Zr3Nb5Si8 (Pm, no. 6) | PET-MAD-S 1.6 (machine-learned potential) | lowest optical phonon at the zone centre (negative if imaginary) 118.2 cm⁻¹
C2N4O4S3 (C2/c), -1% biaxial strain in the (001) plane | DFT-LDA | electron effective mass 3.10 m_e